Computed values

Compound, Space group, Method, Result
PtCrPaO6, P-31c, r²SCAN, Pa 5f electron count per atom (filled states) 1.6; centroid of the occupied Pa 5f PDOS (E_VBM = 0) -2.49 eV; O 2p electron count per atom (filled states) 4.7; centroid of the occupied O 2p PDOS (E_VBM = 0) -3.41 eV
SrRhIr2Ga4, R-3m, r²SCAN, Ga 4p electron count per atom (filled states) 2.2; occupied Ga 4p band center relative to the Fermi level -3.81 eV
Rb3ThPu2S6, C2/m, r²SCAN+rVV10, Rb 4p electron count per atom (filled states) 6.0; occupied Rb 4p band center relative to the Fermi level -12.67 eV; Th 6d electron count per atom (filled states) 2.3; Th 5f electron count per atom (filled states) 0.6; occupied Th 5f band center relative to the Fermi level -3.46 eV; Pu 6d electron count per atom (filled states) 1.8
Ti6AuAl5, P2/m, r²SCAN, Ti 3d electron count per atom (filled states) 3.0; occupied Ti 3d band center relative to the Fermi level -1.70 eV; Au 5d electron count per atom (filled states) 9.5; occupied Au 5d band center relative to the Fermi level -5.63 eV; Al 3p electron count per atom (filled states) 2.5; occupied Al 3p band center relative to the Fermi level -3.20 eV